Simulation summary

We ran DFT (r2SCAN) on rhombohedral aluminum carbide and found that its r2SCAN phonon thermal conductivity in the a direction at room temperature from Boltzmann transport theory is 28.52 W/mK, its lattice thermal conductivity along the b axis at room temperature (BTE, r2SCAN) is 28.52 W/mK, its lattice contribution to the c-axis thermal conductivity at room temperature from Boltzmann transport theory at the r2SCAN level is 28.22 W/mK, its r2SCAN BTE mean free path Λ_50 at 50% thermal conductivity accumulation at room temperature is 53.9 nm, its isotope-pure κ_ph at room temperature, averaged over directions (BTE, r2SCAN) is 28.47 W/mK and its proportion of heat-carrying phonon scattering due to four-phonon interactions in an r2SCAN BTE calculation at room temperature is 4.2 %.